{"formula": "Ca6SnO8", "sg": "Fm-3m", "xc": "r²SCAN", "ρ [g/cm³]": 3.75, "decomposition energy (negative if stable) [meV/atom]": 14, "E_coh per atom [eV atom⁻¹]": 5.54}
{"formula": "Er11Ni8Bi11", "sg": "C2", "xc": "r2SCAN+rVV10", "ρ [g/cm³]": 10.95, "decomposition energy (negative if stable) [meV/atom]": 23, "electronic DOS g(E_F) [per eV per atom]": 0.10}